DFT results

| Formula | Symmetry | Functional | Elastic constant C13 [GPa] | Elastic constant C33 [GPa] | Elastic constant C44 [GPa] | Largest spin moment on one atom [μB] | Poisson's ratio (Hill average) | Longitudinal speed of sound in a polycrystal [km/s] |
|---|---|---|---|---|---|---|---|---|
| FeCo2PdN | P4/mmm | PBEsol | 140.8 | 400.1 | 90.09 | 2.508 | 0.299 | 6.454 |